ZnCu2SiTe2Se2 in P1, triclinic by hybrid DFT (HSE06) -> density 5.471 g/cc, nearest-neighbor distance averaged over all atoms 2.415 Å, a-axis length 7.016 Å, unit cell dimension b 7.091 Å, lattice parameter c 8.185 Å, average nearest-neighbor distance around Te (CN = 4) 2.582 Å
In5P4Sb in Cm, neutral In vacancy (site 5 of 5), 30-atom cell, from the pure elements by DFT (LDA) (remark: doubtful: it includes the strain energy of another functional's geometry) -> formation energy E_f 4.14 eV
YMn2B2 in I4/mmm, (100) surface, 6.9 Å film by rVV10 -> electron work function 4.13 eV
CoLaSr in Cmcm, orthorhombic, (100)-oriented surface, 5.9 Å thick layer by hybrid DFT (HSE06) (remark: doubtful: a label or description may not fit the structure that was computed) -> density of states within about 0.2 eV of the Fermi energy 0.630 states/eV per atom, spin polarization near the Fermi level 2.41 %, largest local spin magnetic moment μ_spin 1.758 Bohr magnetons
TaZn8 in I4/mmm by DFT-PBEsol -> lowest Γ-point phonon frequency excluding acoustic modes (imaginary reported as negative) 74.24 cm⁻¹
Co4Ru3Ge2Si2 in P3m1, trigonal, neutral silicon-on-ruthenium antisite (SiRu) (7-fold site), 33-atom simulation cell by DFT-PBEsol -> density of states within about 0.4 eV of the Fermi energy 0.969 states/eV per atom, net spin magnetisation per cell 0.000 Bohr magnetons, largest local spin magnetic moment μ_spin 0.000 Bohr magnetons
CoO (cobalt(II) oxide) in P6_3mc, hexagonal, (10-10)-oriented surface, 4.7 Å thick layer by HISS (remark: not the ground state) -> total magnetic moment per atom 1.50 μ_B/atom
Pt2Co5Rh in I4/mmm, tetragonal by PBEsol+DMFT -> largest long-lived d-shell local moment in the paramagnetic state 1.434 Bohr magnetons, highest instantaneous on-site magnetic moment of the d electrons 1.829 Bohr magnetons